formula; symmetry; system; method; remark; result
SrPd3O4; Pm-3n; r2SCAN structure; r2SCAN+SOC; it has a gap, or nearly one, in some functional, so may be no metal; ρλ at constant λ 138 ×10⁻¹⁶ Ω m²
the gas-phase dissociative ionization e⁻ + HfCl2(OEt) → HfCl(OEt) + Cl⁺ + 2 e⁻; -; -; r2SCAN-D4//ωB97X-D3(BJ); "not checked against measurements; the spin-orbit correction may lower a closed shell slightly too much"; thermochemical threshold E_th(0 K) 18.46 eV
La-doped anatase TiO2 with 2 La substituting for Ti and 1 oxygen vacancy per 12 formula units; -; lowest arrangement found, stress-free, space group P1, the ideal anatase cell's axes a ≤ b; PBEsol; "not checked against measurements; the anatase cell is partly reconstructed"; "a-axis lattice constant 3.546 angstrom; unit cell parameter b 3.681 angstrom; lattice parameter c 11.276 angstrom; formula-unit volume 36.60 Å³; largest departure of a unit-cell angle from 90° 4.2 °"
bare TiN(100) surface; -; "reaction Hf(OiPr)4 → C12H27HfO4* + H* (by C-H scission, with the H going to the surface's N; Hf(OiPr)4 = tetraisopropoxohafnium), 1.78 nm² cell, gas at 10 Pa"; transition-state theory on optB88-vdW//r2SCAN+rVV10; "r2SCAN+rVV10 missed its lab check on sticking probabilities; the product can fall back, so it assumes a further step that takes 1 s"; "log10 of the site-normalized net reaction rate in s⁻¹ at 150 °C, with competing channels neglected -13.8; log10 of the site-normalized net reaction rate in s⁻¹ at 250 °C, with competing channels neglected -11.2; log10 of the site-normalized net reaction rate in s⁻¹ at 350 °C, with competing channels neglected -9.5; log10 of the site-normalized net reaction rate in s⁻¹ at 450 °C, with competing channels neglected -8.2"